1. rhombohedral TaSe2H [R3m, No. 160], atomically thin sheet, 3 layers: rev-vdW-DF2 (remark: doubtful) electron affinity 4.03 eV
2. cubic AlAgAuY [F-43m, No. 216], (110) slab, 7.1 Å film: PET-OMAD-S (machine-learned potential) surface energy 1.01 J/m^2
3. chalcopyrite CuBSe2 [I-42d, No. 122], iodine-for-selenium substitution, 1 in 16: r²SCAN energy of substitution 2.45 eV
4. orthorhombic NiPdCo4 [Amm2, No. 38], (010) slab, 7.6 Å film: HISS calculated E_gap 0.00 eV
5. WPt3Ni, (010) film, about 14 Å thick (on the ordered crystal's own axes), with Ir for the outermost Pt: LDA calculated E_gap 0.00 eV
6. Mg2C [Fm-3m], (110) surface, 7.7 Å film: SCAN electron affinity 3.56 eV
7. trigonal HfSc3C2Sb2 [P3m1, No. 156], titanium-for-scandium substitution (site 2 of 3), 1 in 12: r²SCAN+SOC (remark: doubtful: it includes the strain energy of another functional's geometry) energy of substitution 0.36 eV
8. rhombohedral Eu2PI [R-3m, No. 166], (11-20) slab, 6.4 Å film: HSE (remark: doubtful) electron affinity 2.42 eV
9. hexagonal ZnAuRh2Ba4 [P-6m2, No. 187]: GGA-PBEsol calculated E_gap 0.00 eV
10. rhombohedral Cu5Mg [R32, No. 155], (10-10) slab, 3.9 Å film: r²SCAN average DOS within approximately ±0.2 eV of the Fermi level 0.365 states/eV per atom
11. rhombohedral AuCoIr2La6 [R3, No. 146], silver-for-iridium substitution (next to 1 Au and 6 La), 1 in 6: GGA-PBEsol average DOS within approximately ±0.4 eV of the Fermi level 0.883 states/eV per atom
12. orthorhombic La2STe2 [Cmc2_1, No. 36], bismuth-for-tellurium substitution (10-fold site), 1 in 12: PET-OMat-S+D3(BJ) (machine-learned potential) energy of substitution 2.23 eV
13. trigonal Co12WNb2Ta [P3m1, No. 156], zirconium-for-niobium substitution (site 1 of 2), 1 in 6: HSE average DOS within approximately ±0.4 eV of the Fermi level 0.439 states/eV per atom
14. tetragonal zinc tin antimonide (ZnSnSb2) [I-42d, No. 122], lead-for-zinc substitution, 1 in 10: LDA (remark: doubtful) total magnetization of the cell 0.436 Bohr magnetons, maximum local spin moment 0.074 Bohr magnetons
15. tetragonal Cu3Pd [I4/mmm, No. 139], (100) slab, 9.2 Å film: HSE (remark: doubtful: the k-mesh, or the interpolation on it, may be too coarse) work function 4.57 eV
16. orthorhombic cobalt phosphosulfide (CoPS) [Pca2_1, No. 29], (100) slab, 5.3 Å film: SevenNet-0 (machine-learned potential) surface energy 0.77 J/m^2
17. Ni4Si [I4/m], Zn substituting for Ni, 6.25% Zn: r²SCAN average DOS within approximately ±0.4 eV of the Fermi level 0.952 states/eV per atom
18. Pt5P2 [C2/c], (001) surface, 11.0 Å film: PET-OMAD-S (machine-learned potential) surface energy 1.80 J/m^2
19. cubic GaFe2Mn [Fm-3m, No. 225], (110) slab, 4.0 Å film: PBEsol+DMFT (remark: not the ground state) largest paramagnetic-state d-shell local moment at long times 1.774 Bohr magnetons, max. d-shell μ_inst 2.637 Bohr magnetons, quasiparticle mass enhancement factor m*/mb 3.274
20. cubic CuAu3 [Pm-3m, No. 221], cobalt-for-gold substitution, 1 in 24: GGA-PBEsol average DOS within approximately ±0.4 eV of the Fermi level 0.382 states/eV per atom, spin polarisation in the vicinity of the Fermi level -23.87 %, total magnetization of the cell 0.982 Bohr magnetons, maximum local spin moment 1.464 Bohr magnetons
21. Ga3Al2N2P3 [Cm]: HSE calculated maximum gap around the Fermi energy 0.920 eV, calculated highest occupied to lowest unoccupied eigenvalue gap 0.920 eV
22. β-selenium dioxide, arsenic-for-selenium substitution (site 1 of 2), 1 in 8: MS-B86bl calculated maximum gap around the Fermi energy 2.520 eV, calculated highest occupied to lowest unoccupied eigenvalue gap 0.644 eV
23. tetragonal Mo4Ta5Hf [P4/mmm, No. 123], (101) slab, 6.3 Å film: HSE average DOS within approximately ±0.2 eV of the Fermi level 0.869 states/eV per atom
24. Fe2Co2Ni [I4mm], (100) surface, 4.9 Å film: HSE (remark: doubtful: the run may have ended in a false, metastable or unconverged electronic or spin state) magnetic moment per atom 2.24 μ_B/atom